formula & case & method & remark & result \\
\hline
diamond cubic silicon & Au_Si-C_Si, charge 0, spin 1/2, about Cs symmetry, nucleus: Si with 3 Si at 2.35 Å and 1 Au at 2.52 Å, with the most spin & PBEsol on HSE06 geometries & - & net unpaired spin inside the atomic Voronoi polyhedron 0.212 electrons \\
amorphous Al2O3 with 7.2 OH per 100 Å² of surface & reaction [C2H5O]* + MoCl5 → Cl* + [C2H5O]MoCl4 at a full inhibitor layer of ethanol (bound by EtOH + OH* → C2H5O* + H2O; 5.4 per nm²), in-plane cell area 1.11 nm², pressure of the gas 10 Pa & transition-state theory on rev-vdW-DF2//r2SCAN+rVV10 & not checked against measurements; in the adsorbed product the ligand only bridges to the surface; one patch of a glass that a learned potential made; the slab has a lower form; with estimated vibrations & E_a for desorption of the gaseous product (Arrhenius, 400 °C) 1.10 eV; base-10 logarithm of the product desorption rate constant in s⁻¹ at 400 °C 12.7 \\
CF2* on bixbyite Y2O3(111) fluorinated with 3.1 bridging F per nm² & coverage 0.52 per nm², reacted: split into CF (on O and Y) and F (on Y), 1 C-F bond opened & ωB97M-V//r2SCAN+rVV10 & not checked against measurements; other products may be lower & E_ads for reactive adsorption from the gas phase (negative if exothermic) -3.22 eV \\
the gas-phase ion-pair formation e⁻ + InCl(NMe3) → In(NMe3)⁺ + Cl⁻ + e⁻ & - & B2GP-PLYP-D3(BJ)//ωB97X-D3(BJ) & not checked against measurements & thermochemical threshold at 0 K 5.73 eV \\
wurtzite Al0.75Sc0.25N with In on 12.5% of the cation sites & stress-free, one quasi-random Al30Sc12In6N48 cell & r²SCAN & - & ε_⊥^S (static, E ⊥ c) 9.51; static dielectric tensor component ε_33 at fixed strain 12.22 \\
an extra Zn atom in phosphosilicate glass with one P to eight Si & charge 0, mean over cells' lowest sites & r²SCAN & not checked against measurements; the glass is a bond-switching model & incorporation energy with respect to bulk Zn 1.13 eV; solution energy referenced to the isolated Zn atom -0.35 eV \\
Si3H8* + F* → SiH3SiH2SiH2* + HF* on the Si-terminated IrSi(011) surface (b < a < c) & - & harmonic transition-state theory on rev-vdW-DF2 & this method missed its lab check on barriers; an adsorbate has partly split & log10 of the reverse reaction rate per site in s⁻¹ at unit coverages and 300 °C -3.8 \\
polar orthorhombic (Pca21) ZrO2 with Ce on 6.25% of the cation sites & (111) film at +3% biaxial strain, one quasi-random Zr30Ce2O64 cell, uniform polarization reversal through the tetragonal structure & HSE06 on r2SCAN+rVV10 geometries & not checked against measurements; probably an upper bound; the tetragonal structure is distorted & polarisation switching barrier 4.6 meV per formula unit \\